Calculated properties

Within rVV10, Mo1 Nb1 Se3 Te1 in No. 156 is found to have a lowest optical phonon at the zone centre (negative if imaginary) of 21.35 cm⁻¹.
Lu3Sc3TaO12 in R3 was studied in DFT-PBEsol, where its bulk modulus equals 170 GPa.
Pt2 Si1 Ti3 in No. 123 (on the lattice of Ti3Pt2Ga) was studied in DFT (LDA), where its density of states within about 0.2 eV of the Fermi level equals 0.935 states/eV per atom.
ordered Pb2HgSeTe0.5S1.5 in No. 5 was studied in SevenNet-0 (machine-learned potential) (remark: doubtful: it relaxed to a cell whose proportions differ from the given one's by over 8%), where its energy of formation equals -0.29 eV/atom.
Ag1 Al7 in No. 10 was studied in MACE-MPA-0 (machine-learned potential), where its volume equals 16.6 Å³/atom.
Ca2 O3 V1 in No. 71 (+0.8% uniaxial strain along [010]) was studied in DFT-HSE06, where its net moment equals 0.00 μB/atom.
Within r²SCAN+D4, ordered ZnSe0.5Te0.5 in No. 115 (remark: doubtful: it includes the strain energy of another functional's geometry) is found to have an energy of formation of -0.67 eV/atom.
B1 In3 N1 P3 in No. 8 was studied in DFT-PBEsol, where its volume equals 19.2 Å³/atom.
Ba1 In1 Sr2 in No. 99 was studied in SevenNet-0 (machine-learned potential), where its energy of formation equals -0.27 eV/atom.
ordered Ti2Ga0.5Al0.5N in No. 187 was studied in PET-MAD-S 1.6 (machine-learned potential), where its volume equals 13.0 Å³/atom.
Within r²SCAN+SOC, Ca1 Pd2 Zn2 in No. 139 is found to have a calculated band gap of 0.00 eV.
LaY3Pd4O10 in Pm (+2.4% biaxial strain in the (001) plane, other dimensions held) was studied in DFT-PBEsol (remark: without LO-TO splitting), where its top optical phonon equals 561 cm-1.